DFT results

Compound  System  Method  Remark  Shortest distance from the molecule's O to the surface's Cu [Å]  Height of the precursor's Ru above the undisturbed layer's top heavy atom [Å]  Net Bader charge of the adsorbed molecule [e]
clean Cu(111) surface  RuO4 adsorbed on a full inhibitor layer of 2,2,6,6-tetramethyl-3,5-heptanedione (enol) (bound by Hthd → C11H19O2* + ½ H2; 1.3 per nm²), less one molecule per cell,, slab cell with a surface area of 1.48 nm²  r2SCAN+rVV10  a better pose may have been missed; the inhibitors move aside, over an unknown barrier  1.97  -2.7  -2.06